First-principles data

r2SCAN run on IrCuBaO6 (space group C2) finished: volume per atom = 14.7 Å^3/atom